Simulation summary

With AM05, we obtain for BeLiNaGeSe4 (I-4, No. 82) a formation energy of -0.7 eV per atom.

Calculations on the (001) surface of Zr2TiRh3 (Immm) (21.9 Å film) with HSE yield a density of states within about 0.2 eV of the Fermi level of 0.357 states/eV per atom.

Calculations on V4CrMn intermetallic (P4/mmm, No. 123) with HSE (remark: doubtful: it includes the strain energy of another functional's geometry) yield a formation energy of 0.2 eV per atom.

With rev-vdW-DF2, we obtain for a neutral S monovacancy (next to 2 Ta and 1 Zr) in a sheet of zirconium tantalum sulfide (Zr2TaS6) (pure-element reservoirs, 27-atom supercell) (remark: doubtful: it includes the strain energy of another functional's geometry) a formation energy of 2.8 eV.

With r²SCAN, we obtain for a (11-20) slab of calcium mercury oxide (CaHgO2) (P63/mmc, No. 194) (5.3 Å thin film) a surface energy of 0.7 J/m².

Calculations on a neutral Au self-interstitial in NiAu7 intermetallic (Fm-3m, No. 225) (32 atoms/cell) with HSE (remark: doubtful: the average over energy may be far from the value at the Fermi level itself, and can even change the other way) yield a density of states within about 0.4 eV of the Fermi level of 0.274 states/eV per atom.

With r²SCAN, we obtain for Zr5Se8 (R-3m) a density of 5.801 g/cm³, a mean distance to the nearest neighbour of 2.687 Å, a lattice constant a of 7.560 Å, a lattice constant c of 18.87 Å and a mean distance from Se to its 3 nearest neighbours of 2.703 Å.

With r²SCAN, we obtain for a (100) slab of niobium molybdenum oxide (NbMoO4) (I-4m2, No. 119) (4.0 Å thin film) a density of states within about 0.2 eV of the Fermi level of 0.490 states/eV per atom.

Calculations on Cd substituting for Au (site 2 of 3) in BaAu12 (C2/m) (1 in 24) with r²SCAN yield a density of states within about 0.4 eV of the Fermi level of 0.242 states/eV per atom.

With r²SCAN, we obtain for a substitutional S impurity at the N site (site 3 of 7) in W6V2CN7 (P3m1, No. 156) (S doping level: 4.76%) a lattice constant a of 2.859 Å, a lattice constant c of 22.66 Å, a mean distance from the doped site to its 6 nearest neighbours of 2.392 Å and a change in volume per atom of 2.027 %.

With HSE, we obtain for Ag4Zn2Ga5 intermetallic (C2/m, No. 12) a density of states within about 0.4 eV of the Fermi level of 0.268 states/eV per atom.

With HSE, we obtain for TiVW intermetallic (P4/nmm, No. 129) a calculated band gap of 0.0 eV.

With GGA-PBEsol, we obtain for a neutral Mg monovacancy (site 2 of 2) in magnesium yttrium silicide (Mg2YSi2) (P4/mmm, No. 123) (pure-element reservoirs, 30-atom supercell) a formation energy of 0.7 eV.

Calculations on a neutral Na antisite on the Sn site (site 1 of 2) in sodium lithium tin bromide (NaLiSn2Br6) (R3, No. 146) (30 atoms/cell) with DFT-LDA (remark: doubtful) yield a net spin moment of the cell of 0.003 μB and a largest spin moment on one atom of 0.001 μB.

With r²SCAN, we obtain for a neutral N interstitial in Sn2AgTeSe3 (R-3m, No. 166) (28 atoms/cell) a density of states within about 0.4 eV of the Fermi level of 0.263 states/eV per atom.

With r²SCAN, we obtain for a (010) slab of gold silver germanide (Au6Ag2Ge) (Cmmm, No. 65) (21.1 Å thin film) a mean distance to the nearest neighbour of 2.747 Å, a distance between the film's outermost nuclei of 19.13 Å and a shortest distance between two atoms of 2.691 Å.

Calculations on the (010) surface of KHg2AlS4 (I222) (11.2 Å film) with HSEsol+SOC (remark: doubtful: it includes the strain energy of another functional's geometry) yield a surface energy of 0.2 J/m².

With PET-OMAD-S (machine-learned potential), we obtain for a (101) slab of AgCu4 intermetallic (P4/nmm, No. 129) (10.7 Å thin film) a surface energy of 1.7 J/m².

Calculations on lithium neptunium oxide (Li4NpO5) (I4/m, No. 87) with r²SCAN yield a calculated gap between filled and empty levels of 1.913 eV.

With r²SCAN+rVV10+SOC, we obtain for a (110) slab of Zr5Zn intermetallic (P4/mmm, No. 123) (6.7 Å thin film) (remark: doubtful: it includes the strain energy of another functional's geometry) a surface energy of 1.8 J/m².

With PET-OMat-S (machine-learned potential), we obtain for the (10-10) surface of YPtNi (P-62m) (5.9 Å film) a surface energy of 1.5 J/m².

With HSE, we obtain for a neutral Ba monovacancy (site 3 of 3) in barium bismuth oxide (Ba4Bi2O) (P21/m, No. 11) (28 atoms/cell) (remark: doubtful: the moment doesn't fit the electron count, so bands are partly filled on this k-mesh) a calculated widest gap near the Fermi level of 0.596 eV, a calculated gap between filled and empty levels of 0.000 eV, a net spin moment of the cell of 1.25 μB and a largest spin moment on one atom of 0.313 μB.

Calculations on NiSeS (P213, No. 198) with GGA-PBEsol yield a density of states within about 0.4 eV of the Fermi level of 0.644 states/eV per atom.

Calculations on a (10-10) slab of palladium tin antimonide (Pd6SnSb2) (P-62m, No. 189) (19.3 Å thin film) with WC yield a density of states within about 0.2 eV of the Fermi level of 0.369 states/eV per atom.